Calculated properties

compound	symmetry	system	experimental value	method	remark	result
Zr₃IrN (110) surface	Cmcm, no. 63	-	-	r2SCAN meta-GGA	-	surface energy 2.05 J/m2
MgCu2-type SrAl₂	-	nitrogen interstitial defect	-	r2SCAN meta-GGA	-	change of the cell's net moment with one N atom added 0.00 μB
TmAuAl₂ (021) surface	Cmcm, no. 63	-	-	r2SCAN meta-GGA	-	work function 3.58 eV
Sc₃MoN₄	I-43m, no. 217	-	-	r²SCAN+rVV10	-	volume 10.8 Å³/atom
manganese(II) chromite (MnCr₂O₄)	Fd-3m, no. 227	-	saturation moment per atom 0.166 μB (spinel)	r²SCAN+rVV10	-	magnetic moment 0.29 μB/atom
La₃InTe₆	P2₁2₁2, no. 18	-	-	r2SCAN meta-GGA	-	magnetic moment 0.00 μB/atom
V₂WCr	Fm-3m, no. 225	-	-	r2SCAN meta-GGA	-	volume 13.7 Å³/atom
Ho₅GaS₄ (310) surface	I4/m, no. 87	-	-	RPBE	on (310), next to Ga and Ho	barrier to splitting adsorbed N2 in RPBE 0.80 eV; energy of N2's fragments side by side in RPBE -1.25 eV
Ga₄Sb₂S₉ (101) surface	P2₁/m, no. 11	-	-	r²SCAN+rVV10	-	ionization potential 5.22 eV
Ti₂AlSi₃ (001) surface	Amm2, no. 38	-	-	r2SCAN meta-GGA	-	adsorption energy of H by r2SCAN 0.23 eV; adsorption energy of OH by r2SCAN -0.385 eV; adsorption energy of H less that of OH by r2SCAN 0.62 eV
HfMoAl (001) surface	Cmcm, no. 63	-	-	r2SCAN meta-GGA	-	surface energy 2.22 J/m2
ErFeRu	Imma, no. 74	-	-	r2SCAN meta-GGA	4f moments left out	magnetic moment 0.91 μB/atom